Within DFT-r2SCAN, AgBaF4 (space group Cmcm) is found to have a plasma frequency of 2.01 eV, a rms Fermi velocity of 3.22 ×10⁵ m/s, a resistivity times mean free path of 40.1 ×10⁻¹⁶ Ω m², a lowest plasma frequency of 0.07 eV, a highest plasma frequency of 2.87 eV and a resistivity times mean free path along best axis of 21.2 ×10⁻¹⁶ Ω m².